Simulation summary

DFT-r2SCAN gives the yttrium nitride Y3N2 [R-3m, #166] a theoretical density of 5.285 g cm⁻³, an average nearest-neighbor distance of 2.398 Å, a lattice constant a of 3.488 Å, a lattice parameter c of 26.37 Å and a mean distance between the Y site and its first-shell neighbors of 2.432 Å.